Calculations on an isolated C⁰–Sc⁰ atom pair (lowest-energy electronic solution found, classical scattering integral over the repulsive part of the pair potential, energy as E<sub>CM</sub>) with scalar-relativistic LDA (remark: not checked against measurements) yield a transport cross-section σ<sub>tr</sub> at E = 100 eV of 1.89 Å², a transport cross-section σ<sub>tr</sub> at E = 300 eV of 1.09 Å², a transport cross-section σ<sub>tr</sub> at E = 1000 eV of 0.465 Å² and a transport cross-section σ<sub>tr</sub> at E = 3000 eV of 0.183 Å².
Calculations on an isolated pair of neutral In and Ba atoms (lowest electronic state found, classical scattering by the repulsive part of the potential, by centre-of-mass energy) with scalar-relativistic Hartree-Fock (remark: not checked against measurements) yield a transport cross-section σ<sub>tr</sub> at E = 100 eV of 6.07 Å², a transport cross-section σ<sub>tr</sub> at E = 300 eV of 3.76 Å², a transport cross-section σ<sub>tr</sub> at E = 1000 eV of 2.13 Å² and a transport cross-section σ<sub>tr</sub> at E = 3000 eV of 1.13 Å².
With scalar-relativistic ωB97M-V, we obtain for an isolated pair of neutral Si and Mn atoms (lowest electronic state found, classical scattering by the repulsive part of the potential, by centre-of-mass energy) (remark: not checked against measurements) a transport cross-section σ<sub>tr</sub> at E = 100 eV of 2.97 Å², a transport cross-section σ<sub>tr</sub> at E = 300 eV of 1.77 Å², a transport cross-section σ<sub>tr</sub> at E = 1000 eV of 0.833 Å² and a transport cross-section σ<sub>tr</sub> at E = 3000 eV of 0.377 Å².
Calculations on an isolated pair of neutral Si and Ge atoms (lowest electronic state found, classical scattering by the repulsive part of the potential, by centre-of-mass energy) with scalar-relativistic MP2 (remark: not checked against measurements) yield a transport cross-section σ<sub>tr</sub> at E = 100 eV of 3.12 Å², a transport cross-section σ<sub>tr</sub> at E = 300 eV of 1.83 Å², a transport cross-section σ<sub>tr</sub> at E = 1000 eV of 0.940 Å² and a transport cross-section σ<sub>tr</sub> at E = 3000 eV of 0.436 Å².
With scalar-relativistic Hartree-Fock, we obtain for an isolated Cr⁰–Sb⁰ atom pair (lowest-energy electronic solution found, classical scattering integral over the repulsive part of the pair potential, energy as E<sub>CM</sub>) (remark: not checked against measurements) a transport cross-section σ<sub>tr</sub> at E = 100 eV of 4.73 Å², a transport cross-section σ<sub>tr</sub> at E = 300 eV of 2.87 Å², a transport cross-section σ<sub>tr</sub> at E = 1000 eV of 1.47 Å² and a transport cross-section σ<sub>tr</sub> at E = 3000 eV of 0.768 Å².
With scalar-relativistic ωB97M-V, we obtain for an isolated pair of neutral Zr and Te atoms (lowest electronic state found, classical scattering by the repulsive part of the potential, by centre-of-mass energy) (remark: not checked against measurements) a transport cross-section σ<sub>tr</sub> at E = 100 eV of 5.65 Å², a transport cross-section σ<sub>tr</sub> at E = 300 eV of 3.48 Å², a transport cross-section σ<sub>tr</sub> at E = 1000 eV of 1.89 Å² and a transport cross-section σ<sub>tr</sub> at E = 3000 eV of 1.02 Å².
With scalar-relativistic ωB97M-V, we obtain for an isolated pair of neutral P atoms (lowest electronic state found, classical scattering by the repulsive part of the potential, by centre-of-mass energy) (remark: not checked against measurements) a transport cross-section σ<sub>tr</sub> at E = 100 eV of 3.00 Å², a transport cross-section σ<sub>tr</sub> at E = 300 eV of 1.60 Å², a transport cross-section σ<sub>tr</sub> at E = 1000 eV of 0.727 Å² and a transport cross-section σ<sub>tr</sub> at E = 3000 eV of 0.298 Å².
Calculations on an isolated Al⁰–V⁰ atom pair (lowest-energy electronic solution found, classical scattering integral over the repulsive part of the pair potential, energy as E<sub>CM</sub>) with scalar-relativistic r²SCAN (remark: not checked against measurements) yield a transport cross-section σ<sub>tr</sub> at E = 100 eV of 3.09 Å², a transport cross-section σ<sub>tr</sub> at E = 300 eV of 1.75 Å², a transport cross-section σ<sub>tr</sub> at E = 1000 eV of 0.772 Å² and a transport cross-section σ<sub>tr</sub> at E = 3000 eV of 0.347 Å².